First-principles data

Rb2CdO2 (space group P2/c, no. 13) was studied in r2SCAN, where its mass density equals 4.49 g/cc and its cohesive energy equals 2.84 eV/atom. Within r2SCAN+rVV10, Ag2MgSn2Cl8 (space group Pnn2, no. 34) is found to have a m*e along the lightest axis of 0.55 m0, a m*e along the heaviest axis of 3.60 m0, an interband spacing to the next-higher band at the electron band edge of 0.14 eV, a smallest vertical gap to the next band up among states near the conduction band edge of 0.00 eV, an abs(Ec↑ − Ec↓) of 0.00 eV and a minimum eigenvalue of the hole effective-mass tensor of 0.54 m0. Within r2SCAN, Nb2CoAl3 (space group P4332) is found to have a total magnetic moment per atom of 0.00 μ_B/atom. Fe4Ni5Pt3 (space group Cmm2, no. 35) was studied in r2SCAN, where its incompressibility equals 211 GPa. Within HSE06, LiCuZnAl2S5 (space group C2221, no. 20) is found to have a total magnetic moment per atom of 0.00 μ_B/atom. Hf5O2 (space group C2/c, no. 15) was studied in r2SCAN, where its ΔEf equals -1.64 eV/atom. rock-salt magnesium selenide (space group Fm-3m, no. 225) was studied in r2SCAN+U, scaled to measurement, where its r²SCAN+U emission energy Eem of Mn²⁺ equals 1.90 eV. The (010) surface of ordered Sr0.5Ca0.5CO3 (space group Pmc21, no. 26) was studied in r2SCAN, where its surface energy σ equals 0.78 J/m^2. Within r2SCAN, Sc2ZrC (space group R-3m, no. 166) is found to have a ΔEf of -0.32 eV/atom. Within r2SCAN, BaZr2Ir4Al2 (space group P4/nmm) is found to have an average volume per atom of 19.5 A^3/atom. Ga19Sn5SbO40 (space group Cm, no. 8) was studied in r2SCANh, where its average volume per atom equals 11.7 A^3/atom. Within r2SCAN, TiHg (space group P4/nmm, no. 129) is found to have a largest site-resolved magnetic moment of 1.05 μB, a volume magnetization μ0M of 0.00 T, an unsigned degree of spin polarisation at EF of 0.00 % and an energetic preference for ferromagnetism over the lowest-lying alternative ordering of -10 meV per magnetic atom. The (111) surface of PdCdSb (space group F-43m, no. 216) was studied in r2SCAN, where its surface energy σ equals 0.74 J/m^2. Within PBEsol, hafnium monosilicide (HfSi) (space group Cmcm, no. 63) is found to have a shear modulus G of 101 GPa and an elastic modulus (E) of 250 GPa. NaCrF6 (space group R-3) was studied in r2SCAN+U, where its shear modulus G equals 9 GPa and its elastic modulus (E) equals 21 GPa. Within r2SCAN+rVV10, K2ZnSe2 (space group Ibam, no. 72) is found to have an incompressibility of 27 GPa.